crystal; space group; system; method; result
Zn5S2Se2Te; Imm2; -; SevenNet-l3i5 (machine-learned potential); "arithmetic mean of the Voigt and Reuss shear moduli 22.54 GPa; VRH-averaged elastic modulus E 59.99 GPa; Poisson's ratio (Voigt–Reuss–Hill average) 0.331; polycrystalline longitudinal elastic wave velocity vl 4.303 km/s; polycrystalline transverse sound velocity 2.164 km/s; θD from elastic constants 252.8 K"
Ba2BiTaS6; Fm-3m; under 4 GPa; GGA-PBEsol; "arithmetic mean of the Voigt and Reuss shear moduli 25.10 GPa; VRH-averaged elastic modulus E 68.64 GPa; elastic modulus C11 177.5 GPa; elastic modulus C12 40.41 GPa; elastic modulus C44 10.81 GPa"
Y2ScBN4; I4/mmm; -; GGA-PBE; "arithmetic mean of the Voigt and Reuss shear moduli 80.89 GPa; VRH-averaged elastic modulus E 202.1 GPa; elastic modulus C11 194.0 GPa; elastic modulus C12 55.55 GPa; elastic modulus C13 97.57 GPa; elastic modulus C33 425.6 GPa"
Ga3V3N8; P-6; -; PET-OMAD-S (machine-learned potential); "arithmetic mean of the Voigt and Reuss shear moduli 41.41 GPa; VRH-averaged elastic modulus E 114.2 GPa; elastic modulus C11 208.2 GPa; elastic modulus C12 136.1 GPa; elastic modulus C13 113.7 GPa; elastic modulus C33 277.1 GPa"
CdHgS2; P3m1; -; SevenNet-0 (machine-learned potential); "arithmetic mean of the Voigt and Reuss shear moduli 12.30 GPa; VRH-averaged elastic modulus E 34.08 GPa; elastic modulus C11 67.02 GPa; elastic modulus C12 44.72 GPa; elastic modulus C13 35.96 GPa; elastic modulus C33 78.41 GPa"
Zr5CN4; R-3m; -; PET-OMat-S (machine-learned potential); "arithmetic mean of the Voigt and Reuss shear moduli 136.6 GPa; VRH-averaged elastic modulus E 342.4 GPa; elastic modulus C11 408.6 GPa; elastic modulus C12 135.1 GPa; elastic modulus C13 153.8 GPa; elastic modulus C33 382.4 GPa"
HgZn3S3Se; P3m1; -; r²SCAN; "arithmetic mean of the Voigt and Reuss shear moduli 26.83 GPa; VRH-averaged elastic modulus E 71.15 GPa; elastic modulus C11 101.6 GPa; elastic modulus C12 50.38 GPa; elastic modulus C13 43.90 GPa"
Mg5Cd3S8; P-42m; -; PET-MAD-S 1.6 (machine-learned potential); "arithmetic mean of the Voigt and Reuss shear moduli 18.89 GPa; VRH-averaged elastic modulus E 51.24 GPa; relative energy vs. P-4 ordering 1.070 meV per atom"